r2SCAN predicts that W5Mo4Cr in #123 has a mean Bader charge (W) of -0.09 e, a mean Bader charge (Mo) of 0.05 e and a mean Bader charge (Cr) of 0.28 e.